First-principles data

r2SCAN on HSE06 geometries gives La on Hf's site next to Sc on Hf's site in HfZrO4 in Pc (polar orthorhombic phase, Hf and Zr in alternate (001) planes, charge -1, spin 1/2, about C1 symmetry, nucleus: O with 1 O at 2.08 Å, 2 Zr at 2.17 to 2.29 Å, 1 Hf at 2.20 Å and 1 Sc at 2.31 Å, 2.08 Å from the atom with the most spin) (remark: this charge is never the stable one) a quadrupole coupling eQVzz/h of ¹⁷O of -6.15 MHz and a net spin on the atom (in its Voronoi cell) of 0.390 electrons. ωB97M-V/SMD//B3LYP-D4 gives the transition state in the aqueous cleavage of the Si-Cl bond of Si(SiH3)3-Cl (a cluster model of silicon after a halogen's etch) by water (6 further explicit waters, in pure water, direct path with no adduct; at this point: Si-O forms, Si-Cl breaks and H transfer) a Si-Cl Wiberg bond order (bond to the leaving group) of 0.35, an intrinsic atomic orbital charge on the central Si of 0.33 e, an intrinsic atomic orbital charge on the leaving Cl of -0.65 e and a Si-O Wiberg bond order (forming bond) of 0.41. r²SCAN predicts that S interstitial migration in Ti₂N in P4₂/mnm (resting state: S_N + kicked-out N) (remark: not checked against measurements; the lowest interstitial has a host atom off its site, which may take a high barrier to reach; in the undisturbed crystal it would dissolve less, bind to vacancies more strongly and perhaps move faster; reaching this path from the most stable site may cost more) has a migration barrier for diffusion in three dimensions (without zero-point energy) of 2.83 eV and a migration barrier for diffusion in three dimensions (with zero-point energy) of 2.81 eV. r²SCAN gives a P_{O} center in alpha-Al₂O₃ (charge 0, C2 symmetry, atom: the defect's P, with 4 Al as neighbours) an on-site force constant (stiffest axis, with all other atoms held) of 40.3 eV/Å², an on-site force constant (middle axis, with all other atoms held) of 28.4 eV/Å² and an on-site force constant (softest axis, with all other atoms held) of 9.44 eV/Å². r2SCAN+rVV10//rev-vdW-DF2 predicts that the surface reaction SiH₃N(CH₃)₂* → SiH₂N(CH₃)₂* + H* on silicon-terminated CoSi₂(111) precovered with 1.8 PF₃/nm² (surface cell area 1.12 nm²) (remark: the same calculation in rev-vdW-DF2 missed its lab check on clean surfaces' barriers; the clean surface was searched harder than the layer; the clean surface's value is doubtful) has an energy of the transition state less that on the clean surface, both relative to the gas of 0.25 eV. RPBE at r2SCAN's lattice predicts that Si on Zr's site next to Si on Zr's site in monoclinic ZrO2 in P21/c (charge 0, C1 symmetry, local vibrational mode: the highest of 3) (remark: its lab check passed, but had no case like this) has a harmonic wavenumber (72-site cell, one k-point) of 878 cm-1. PBEsol on HSE06 geometries predicts that Ni on Si's site in 3C-SiC in F-43m (3C polytype, charge -1, spin 3/2, about Td symmetry, nucleus: Si with 4 C at 1.85 to 1.90 Å, 3.07 Å from the atom with the most spin, mean of 12 alike) (remark: the isotropic part lacks core polarization) has an isotropic ²⁹Si hyperfine coupling a of -0.88 MHz and an axial ²⁹Si hyperfine coupling b (A∥ = a + 2b) of -0.38 MHz. LAK ΔSCF on r2SCAN geometries gives an O atom (bonded to 1 Si at 1.57 Å and 1 Mg at 1.84 Å with an angle of 123°; bonded to the added Mg; 4.6 Å into the amorphous SiO2 from the electrode's outer plane) at Mg on Si's site (3.2 Å into the amorphous SiO2 from the electrode's outer plane) in a stack of Mo(110)/a-SiO₂/Mo(110) stack with 1.8 extra O atoms per nm² (remark: atoms' shifts narrowly missed their lab check; one small model of the interface; the stack has a lower, rebuilt form; includes a wider rearrangement of the stack; the shift's zero is unsure by a few tenths of an eV) a core-level O 1s binding-energy shift (relative to the mean line 3 to 5.5 Å from the metal in the amorphous SiO2 without the defect) of -1.87 eV. r²SCAN predicts that nitrogen on the oxygen site near the Al₂O₃/Al₀.₂₅Ga₀.₇₅N(0001) interface (amorphous Al₂O₃ on Al₀.₂₅Ga₀.₇₅N(0001̄) (N face), interface no. 2, 1.7 Å from the interface into the Al₂O₃, site with 3 Al nearest neighbours) (remark: one site in one model; shallow levels aren't counted; includes a wider rearrangement of the stack; the defect moves or rebonds away from this site) has a stable charge with the Fermi level at the VBM of Al0.25Ga0.75N of 2 e and a stable charge with the Fermi level at the CBM of Al0.25Ga0.75N of -1 e. RPBE-D3//r2SCAN+rVV10 predicts that SiMe3(NHSiMe3) adsorbed on bare GaN(10-10) (coverage 0.55 per nm², reacted: split into Si2C5H16N (on Ga and N) and CH3 (on Ga), 1 Si-C bond opened) (remark: not checked against measurements; other products may be lower) has a reactive adsorption energy from the gas (negative if exothermic) of -3.22 eV. harmonic transition-state theory on optB88-vdW//rev-vdW-DF2 predicts that the reaction TaCp(CO)4* → Ta(cyclo[CCHCHCHCH])(CO)4* + H* on N-terminated ε-TaN(10-11) (remark: the same calculation in rev-vdW-DF2 missed its lab check on barriers; a lower path, on which other bonds change too, may exist) has a log10 of the forward rate constant in s⁻¹ (200 °C) of 6.8, a log10 of the forward rate constant in s⁻¹ (300 °C) of 7.9, a log10 of the forward rate constant in s⁻¹ (400 °C) of 8.8 and a log10 of the reaction probability per collision from the gas (300 °C) of 0.0. HSE06+D3(BJ) predicts that the H interstitial near the amorphous Al₂O₃/monolayer WSe₂ interface (0.4 Å into the monolayer WSe2 from interface 2, bonded to 1 O at charge +1, bonded to 2 Al at charge -1, Fermi level at the VBM of monolayer WSe2, against H2 molecules) (remark: one site in one model; its depth differs with its charge; not checked against measurements) has a formation energy (charge +1) of -0.66 eV and a formation energy (charge -1) of 1.93 eV. r²SCAN gives an O vacancy with added H near the interface of amorphous HfO2 on amorphous SiO2 (1.5 Å into the amorphous SiO2 from interface 1) (remark: one site in one model; a metastable level in HSE06; the defect moves or rebonds away from this site; includes a wider rearrangement of the stack; the same calculation in HSE06 missed its lab check) a transition level above valence band of amorphous HfO2 (0/-1) of 2.64 eV. r2SCAN + Kubo-Greenwood on PBEsol geometries gives a-Ru₃₆Si₅₄O₁₀ (melt-quenched, frozen ions) (remark: this method missed its lab check on glasses; the true value may be far higher, owing to localization; glasses richer in Si come out far too low; its elements have begun to separate, so it may depend on the cell's size; a learned potential made the glass) a residual resistivity of 618 μΩ cm. r²SCAN predicts that a Tc_{Si} center in Si-I (overall spin moment 1 μB when the defect charge is 0, 0 μB when it is -1) has a mass-weighted displacement ΔQ between the charge states (0/-1) of 0.60 amu^½ Å and a largest displacement of an atom between the charge states (0/-1) of 0.04 Å. PBEsol ΔSCF on HSE06 geometries gives a Si atom (bonded to 3 O at 1.62 Å and 1 N at 1.67 Å; bonded to the added N; 3.2 Å into the amorphous SiO2 from the interface) at an O vacancy with added N (charge -1; 1.7 Å into the amorphous SiO2 from the interface) in a stack of amorphous SiO2 on amorphous InGaZnO4 (model 2) (remark: atoms' shifts narrowly missed their lab check; one small model of the interface; the frozen core made Si's shifts 12% too large in test molecules) a core-level Si 2p binding-energy shift (relative to the mean line inside the amorphous SiO2 without the defect) of -1.30 eV, an initial-state part of the Si 2p shift (relative to the mean line inside the amorphous SiO2 without the defect) of -1.01 eV and a final-state (screening) part of the Si 2p shift (relative to the mean line inside the amorphous SiO2 without the defect) of -0.29 eV.